formula	system	theory	remark	result
perfect crystal of hcp Ru	pulled normal to (20-21) at 0 K with the lateral lattice held and no shear, in its smallest cell, which allows no slip	DFT-PBEsol	not checked against measurements	theoretical strength σth (maximum normal stress in tension) 51.8 GPa
gaseous AlF3(py)	name: trifluoro(pyridine)aluminium	CCSD(T)//ωB97X-D3(BJ)	not checked against measurements	vertical ionization energy 11.16 eV; AIE 10.72 eV; vertical first electron affinity 0.62 eV; electron affinity E(optimized neutral) − E(optimized anion) 1.13 eV; anion vertical detachment energy 1.41 eV
C-type yttria	missing yttrium atom, on the Y site with 6 O neighbours at a mean 2.28 Å, net spin 1 μB at charge 0 and 0 μB at charge -1	DFT-HSE06	one charge is never the lowest (negative U); such energies were too low in their lab check	vertical transition energy for radiative electron capture, initial charge state 0 2.00 eV; vertical excitation energy from the defect level to the CBM, initial charge state -1 5.11 eV
gas-phase reaction InMe2(OtBu) → InMe(OtBu) + Me	-	a collision-limit estimate on CCSD(T)//PBE0-D3(BJ)	not checked against measurements	upper bound on log10(k∞/s⁻¹) at 400 °C -1.6